crystal; symmetry; theory; remark; result
Os₃Be; #194; r2SCAN meta-GGA; -; volume 13.0 Å^3/atom
La₃NbSb₅; #193; r2SCAN+rVV10; -; "maximum plasma frequency over all directions 3.84 eV; ħω_p,max − ħω_p,min 1.83 eV"
sodium plumbate (Na₂PbO₃); #12; HSE06 hybrid DFT; -; calculated direct band gap 2.67 eV
α-lithium metaborate; -; r2SCAN meta-GGA; without LO-TO splitting; top zone-centre optical mode 1492 1/cm
CaBr₂Cl₄; #10; r2SCAN, of the electrons alone, at long wavelengths; -; double refraction 0.930
Li₂Bi; #63; r2SCAN+rVV10, from the optical spectrum; -; intraband plasma frequency 4.93 eV
HgPb₅Bi₂; #139; r2SCAN+rVV10; -; volume 30.1 Å^3/atom
anti-CdCl2-type Cs2O; R-3m; an optimally tuned hybrid (PBE-based, with a spin-orbit correction); -; offset of the lowest direct gap above the band gap, calculated with the optimally tuned hybrid 0.62 eV
MgHfSb; #139; r2SCAN meta-GGA; -; "charge-current spin polarization Pj (majority spin positive) 0.0 %; minimum plasma frequency over all directions 1.26 eV; maximum plasma frequency over all directions 5.45 eV; ρ × λ 17.5 10⁻¹⁶ Ω m²; ρλ along the best axis 12.1 10⁻¹⁶ Ω m²; worst-axis ρλ product 190.8 10⁻¹⁶ Ω m²"
Na₂FeInO₄; #25; r2SCAN meta-GGA; -; volume 14.4 Å^3/atom
LiMgGa; #62; DFT (PBEsol); -; ΔHf -0.23 eV per atom
NbTeI; #160; r2SCAN+rVV10; -; net spin moment 0.00 Bohr magnetons per atom